## GeSi3C3Sn (P3m1), neutral Si vacancy (site 1 of 3), 32-atom cell
GFN1-xTB (tight binding) results
near-Fermi-level density of states (DOS, window half-width ≈ 0.4 eV): 0.234 states/eV per atom

## delta3-MoN
SCAN results
near-Fermi-level density of states (DOS, window half-width ≈ 0.4 eV): 0.373 states/eV per atom

## ScCd3 (P6_3/mmc, no. 194), neutral point defect V_Sc, 24 atoms/cell
DFT-PBE results
near-Fermi-level density of states (DOS, window half-width ≈ 0.4 eV): 0.605 states/eV per atom

## CdFe3O4 (Fmmm, no. 69)
DFT-PBE results
remark: not the ground state
near-Fermi-level density of states (DOS, window half-width ≈ 0.4 eV): 0.812 states/eV per atom
spin polarisation of the electronic states near the Fermi level: -64.71 %
largest atomic spin magnetic moment: 3.001 μB
mixing enthalpy with respect to P42/mmc FeO and P42/mmc CdO: 0.612 meV atom⁻¹

## NbVN2 (Pmm2, no. 25), point defect Sb_Nb, 12.5% Sb-doped
DFT-PBEsol results
remark: doubtful: the average over energy may be far from the value at the Fermi level itself, and can even change the other way
near-Fermi-level density of states (DOS, window half-width ≈ 0.4 eV): 0.171 states/eV per atom

## α-Sn
r2SCAN+rVV10 results
near-Fermi-level density of states (DOS, window half-width ≈ 0.4 eV): 0.051 states/eV per atom

## NbMoAs2 (P-3m1), Sn substituting for As (site 2 of 2), 1 in 16
LAK results
near-Fermi-level density of states (DOS, window half-width ≈ 0.4 eV): 0.455 states/eV per atom

## Ta2NbP3 (C2, no. 5), point defect W_Ta (site 1 of 2), 1 in every 10 substituted
DFT-r2SCAN results
near-Fermi-level density of states (DOS, window half-width ≈ 0.4 eV): 0.182 states/eV per atom

## Hf3S2Se2Te2, neutral point defect V_S in a sheet, 27 atoms/cell
DFT-PBEsol results
near-Fermi-level density of states (DOS, window half-width ≈ 0.4 eV): 0.328 states/eV per atom

## NbCo2 (Fd-3m, no. 227), point defect Pt_Co, 1 in every 16 substituted
DFT-PBEsol results
near-Fermi-level density of states (DOS, window half-width ≈ 0.4 eV): 1.499 states/eV per atom

## Zr2InN3 (Immm, no. 71)
PW91 results
near-Fermi-level density of states (DOS, window half-width ≈ 0.4 eV): 0.334 states/eV per atom

## Mg5Hg3 (P6_3/mcm, no. 193), neutral point defect Hg_Mg (5-fold site), 32 atoms/cell
DFT-PBE results
near-Fermi-level density of states (DOS, window half-width ≈ 0.4 eV): 0.321 states/eV per atom

## MoRuP (P31m, no. 157), neutral point defect H_i, 27 atoms/cell
SCAN results
remark: doubtful
near-Fermi-level density of states (DOS, window half-width ≈ 0.4 eV): 0.661 states/eV per atom

## Si4CGe3 (Amm2), Bi substituting for Si (next to 2 C), 1 in 16
DFT-PBE results
near-Fermi-level density of states (DOS, window half-width ≈ 0.4 eV): 0.144 states/eV per atom

## AuCuSn2 (P3m1), Bi substituting for Sn (site 2 of 6), 16.7% Bi
LAK results
remark: doubtful
near-Fermi-level density of states (DOS, window half-width ≈ 0.4 eV): 0.380 states/eV per atom

## ScTiN2 (P4/mmm, no. 123)
DFT-PBEsol results
near-Fermi-level density of states (DOS, window half-width ≈ 0.4 eV): 0.288 states/eV per atom

## Ti6AlSiC4 (P-6m2), B substituting for C (site 1 of 2), 1 in 16
DFT-PBEsol results
near-Fermi-level density of states (DOS, window half-width ≈ 0.4 eV): 0.312 states/eV per atom

## Ge5SnSiC5 (Pm, no. 6)
PBE+D3(BJ) results
near-Fermi-level density of states (DOS, window half-width ≈ 0.4 eV): 0.131 states/eV per atom

## NiAs (Cmc2_1, no. 36)
DFT-PBE results
near-Fermi-level density of states (DOS, window half-width ≈ 0.4 eV): 0.545 states/eV per atom

## 4H-BaRuO3 (P6_3/mmc, no. 194), point defect Sb_Ru, 1 in every 8 substituted
DFT-PBEsol results
near-Fermi-level density of states (DOS, window half-width ≈ 0.4 eV): 0.541 states/eV per atom

## Hf3InN4 (Pm-3m, no. 221), point defect Sn_In, 1 in every 4 substituted
DFT-PBE results
near-Fermi-level density of states (DOS, window half-width ≈ 0.4 eV): 0.283 states/eV per atom

## NbW (Pm)
DFT-PBEsol results
near-Fermi-level density of states (DOS, window half-width ≈ 0.4 eV): 0.671 states/eV per atom

## LaIrGe3 (I4mm, no. 107), neutral point defect V_La, 25 atoms/cell
RPBE results
near-Fermi-level density of states (DOS, window half-width ≈ 0.4 eV): 0.357 states/eV per atom

## MoRe3S4Te4 (R3m, no. 160), neutral point defect Re_i, 48 atoms/cell
DFT-PBEsol results
near-Fermi-level density of states (DOS, window half-width ≈ 0.4 eV): 0.210 states/eV per atom